Task: estimate the r2SCAN result for O solute at the Cu Σ5(310)[001] STGB (fcc) (interstitial, 2.47 solute atoms per nm²).
Answer: shortest O-Cu distance 1.94 Å, Bader charge of the O solute -1.16 e and expansion normal to the boundary, relative to the clean one 0.20 Å